DFT results

Calculations on an intermediate of the gas-phase ligand exchange Ta((CH3)3CN)(N(CH3)2)3 + AlH(CH3)2 → TaH((CH3)3CN)(N(CH3)2)2 + Al(N(CH3)2)(CH3)2 (singlet, with both the old and the new bonds) with ωB97X-D3(BJ) yield a Al-N distance (bond that the reaction forms) of 1.95 Å and a Al-N Mayer bond order (bond that the reaction forms) of 0.59. Calculations on an intermediate of the gas-phase ligand exchange Rh(Me-amd)(CO)2 + AlCl3 → RhCl(CO)2 + Al(Me-amd)Cl2 (singlet, with both the old and the new bonds; Me-amd: N,N'-dimethylacetamidinate) with ωB97X-D3(BJ) yield a Al-N distance (bond that the reaction forms) of 1.87 Å and a Al-N Mayer bond order (bond that the reaction forms) of 0.81.